Simulation summary

Cu6Hg3As4S12 (space group R3), +1% uniaxial strain along [0001] by HSE06 => theoretical minimum vertical band gap 1.161 eV
BaSnGe2O7 (space group Imma) by PBE => theoretical minimum vertical band gap 0.958 eV